Simulation summary

reactant complex of the gas-phase ligand exchange Al(CH3)2Cl + Al(N(CH3)2)3 → Al(N(CH3)2)(CH3)2 + Al(N(CH3)2)2Cl, spin singlet by PBE0-D3(BJ)//ωB97X-D3(BJ) (remark: not checked against measurements) => enthalpy at 298 K relative to the separated reactants -153.2 kJ/mol